Computed values

Task: estimate the PBEsol on HSE06 geometries result for Mn_Ga in ZnGaInO₄ (P2/m) (Ga and Zn ordered in rows, charge +1, spin 3/2, about Cs symmetry).
Answer: N↑ − N↓ summed over all Ga atoms 0.03 electrons, N↑ − N↓ summed over all In atoms 0.01 electrons, N↑ − N↓ summed over all Mn atoms 2.64 electrons, N↑ − N↓ summed over all O atoms 0.30 electrons and N↑ − N↓ summed over all Zn atoms 0.01 electrons